Calculated properties

Q: What does r²SCAN+rVV10 give for a loss peak (mostly the O-H stretch of hydrogen-bonded OH bonded to Si) in the infrared difference spectrum (after less before, reacting groups only, field normal to the surface, 20 cm-1 line width) of the step O-H* + SiMe3(OEt) → O-SiMe2(OEt)* + CH4 on a-SiO2 with 4.1 surface OH sites per nm² (1.5 nm² per periodic cell) (remark: not checked against measurements; one small patch, and a learned potential made the glass; the product may have lower forms)?
A: The infrared (IR) absorption intensity lost per simulation cell, as for one line of the same height is 12 km/mol.

Q: What does r²SCAN+rVV10 give for a loss peak (mostly the scissor of NH2 bonded to Si) in the infrared difference spectrum (after less before, reacting groups only, field normal to the surface, 20 cm-1 line width) of the step N-H* + HfI4 → N-HfI3* + HI on (0001) surface of β-Si3N4 bearing 6.0 NH2 and 6.0 NH per square nanometer (1.5 nm² per periodic cell) (remark: not checked against measurements; the product may have lower forms)?
A: The infrared (IR) absorption intensity lost per simulation cell, as for one line of the same height is 200 km/mol.

Task: estimate the r²SCAN+rVV10 result for a loss peak (mostly the symmetric C-H stretch of CH3 bonded to Si) in the infrared difference spectrum (after less before, reacting groups only, field normal to the surface, 20 cm-1 line width) of the step SiH2CH3* → SiH* + CH4(g) (at two bonded surface atoms (Si-SiH2CH3 and Si-H)) on otherwise H-saturated Si(110) surface (1.3 nm² per periodic cell) (remark: not checked against measurements; the product may have lower forms).
Answer: infrared (IR) absorption intensity lost per simulation cell, as for one line of the same height 2.7 km/mol

Task: estimate the r²SCAN+rVV10 result for a loss peak (mostly the O-H stretch of OH bonded to two Hf) in the infrared difference spectrum (after less before, reacting groups only, field normal to the surface, 20 cm-1 line width) of the step O-H* + O-MoO2Cl* → (O)2MoO2* + HCl (earlier: MoO2Cl2 binds at O-H and loses Cl as HCl) on hydroxylated monoclinic HfO2(001), with 7.6 bridging OH per nm² (1.1 nm² cell) (remark: not checked against measurements; the product may have lower forms).
Answer: infrared (IR) absorption intensity lost per simulation cell, as for one line of the same height 24 km/mol